Simulation summary

r²SCAN+U gives hexagonal perovskite barium nickelate an elastic constant (C11) of 172 GPa, an elastic constant (C12) of 65.7 GPa, an elastic constant (C13) of 37.0 GPa, an elastic constant (C33) of 275 GPa and an elastic constant (C44) of 6.3 GPa.
r²SCAN+U predicts that ilmenite-type MnVO3 (P-1) has an elastic constant (C24) of -15.8 GPa, an elastic constant (C25) of 0.3 GPa, an elastic constant (C26) of -0.4 GPa, an elastic constant (C34) of -5.1 GPa, an elastic constant (C35) of -7.6 GPa and an elastic constant (C36) of 1.1 GPa.